Compound; Symmetry; Case; Theory; Remark; Result
Ga6As3P2Sb; Cm; -; r2SCAN meta-GGA; -; median of the energy distribution of optical transitions 3.555 eV
Au1 O2 Rh1; R-3m; strained +1.8% in shear between [1-100] and [0001]; mBJ; -; median of the energy distribution of optical transitions 4.349 eV
Fr2 Li1 Na1 Se2; P-4m2; +1.5% uniaxial strain parallel to [100]; r2SCAN meta-GGA; -; "median of the energy distribution of optical transitions 5.951 eV; E_strained − E_unstrained 0.575 meV atom⁻¹; uniaxial tensile stress (negative in compression) 0.416 GPa"
Al1 La1 Se2; Cm; at 1.5 GPa; HSE06 hybrid DFT; -; median of the energy distribution of optical transitions 3.943 eV
N; C2221; at 1.5 GPa; rev-vdW-DF2; -; median of the energy distribution of optical transitions 10.53 eV
Cd3 Mg1 Se1 Te3; P3m1; -3.6% equibiaxial strain in (0001); r2SCAN meta-GGA; -; "median of the energy distribution of optical transitions 5.084 eV; E_strained − E_unstrained 21.03 meV atom⁻¹; ⟨σ∥⟩ (tension positive) -2.798 GPa"
Sr4GeSeI2; P2/m; -; TASK; -; median of the energy distribution of optical transitions 5.507 eV
C2 Hf1 Si1; R3m; +0.75% uniaxial strain parallel to [0001]; r2SCAN meta-GGA; -; "median of the energy distribution of optical transitions 4.872 eV; E_strained − E_unstrained 0.789 meV atom⁻¹; uniaxial tensile stress (negative in compression) 2.635 GPa"
Au1 Br3 Fr4; Cmmm; -; TASK; -; median of the energy distribution of optical transitions 11.45 eV
2H-YCuO2; P63/mmc; -; MN15-L; -; median of the energy distribution of optical transitions 6.649 eV
SiH4; C2/c; at 4 GPa; r2SCAN0; doubtful: the result may owe much to the strain of another method's geometry; median of the energy distribution of optical transitions 10.75 eV
F4 Ge1; I-43m; at 3 GPa; r2SCAN+D3(BJ); -; median of the energy distribution of optical transitions 14.36 eV
As2 Cs1 O8 Ta1; C2/m; -; r2SCAN meta-GGA; -; median of the energy distribution of optical transitions 9.543 eV
Au1 Ca2 I1 O2; R-3m; +1.5% (10-10) biaxial strain, out-of-plane dimension fixed; r2SCAN meta-GGA; -; "median of the energy distribution of optical transitions 6.947 eV; E_strained − E_unstrained 3.505 meV atom⁻¹; ⟨σ∥⟩ (tension positive) 1.879 GPa"
Hg2 Pb1 Se6 Zn3; Pmm2; keeping the CdHg2Zn3Se6 lattice; Hartree-Fock; -; median of the energy distribution of optical transitions 11.13 eV
Au3 Na1 S2 Se2 Zr1; Cmm2; -; AM05; -; median of the energy distribution of optical transitions 3.459 eV